{"compound": "MgAl2B6", "space_group": "P6/mmm", "system": "(10-10) surface, 9.1 Å film", "method": "SevenNet-l3i5 (machine-learned potential)", "surface energy σ [J/m2]": 2.32}